DFT results

Task: estimate the DFT-PBEsol result for tetragonal Au₃Zn [P4/mmm, #123] (remark: without LO-TO splitting).
Answer: highest phonon wavenumber at q = 0 (without LO–TO splitting) 180 1/cm